With ωB97M-V//ωB97X-D3(BJ), we obtain for the gas-phase dissociative electron attachment e⁻ + RhCp(NH3) → Rh(NH3) + Cp⁻ (remark: not checked against measurements) a thermochemical threshold energy at 0 K of 1.46 eV.
Calculations on the gas-phase ion-pair formation e⁻ + LaH2(OH) → LaH(OH)⁺ + H⁻ + e⁻ with ωB97M-V//ωB97X-D3(BJ) (remark: not checked against measurements) yield a thermochemical threshold energy at 0 K of 7.37 eV.
Calculations on the polar dissociation of an isolated HfOF₂ molecule to HfF₂⁺ and O⁻ by electron impact with ωB97M-V//ωB97X-D3(BJ) (remark: not checked against measurements) yield a thermochemical threshold energy at 0 K of 13.03 eV.
Calculations on the gas-phase ion-pair formation e⁻ + VMe4 → VMe3⁺ (rearranged) + CH3⁻ + e⁻ with r²SCAN-D4//ωB97X-D3(BJ) (remark: not checked against measurements) yield a thermochemical threshold energy at 0 K of 9.20 eV.
Calculations on the gas-phase DEA reaction IrO₂Cl + e⁻ → IrO₂⁻ + Cl with CCSD(T)//ωB97X-D3(BJ) (remark: not checked against measurements; some of this molecule's thresholds have a large triples correction) yield a thermochemical threshold energy at 0 K of -0.17 eV.
With PBE0-D3(BJ)//ωB97X-D3(BJ), we obtain for the gas-phase dissociative ionization e⁻ + ZrF4(py) → ZrF3(py)⁺ + F + 2 e⁻ (py: pyridine) (remark: not checked against measurements) a thermochemical threshold energy at 0 K of 11.95 eV.
Calculations on the gas-phase ion-pair formation e⁻ + HfMeCl2 → HfMeCl⁺ + Cl⁻ + e⁻ with CCSD(T)//ωB97X-D3(BJ) (remark: not checked against measurements) yield a thermochemical threshold energy at 0 K of 8.71 eV.
Calculations on the gas-phase ion-pair formation e⁻ + SiMe2(NC4H8) → SiMe(NC4H8)⁺ + CH3⁻ + e⁻ (ligand: pyrrolidino) with B2GP-PLYP-D3(BJ)//ωB97X-D3(BJ) (remark: not checked against measurements) yield a thermochemical threshold energy at 0 K of 9.38 eV.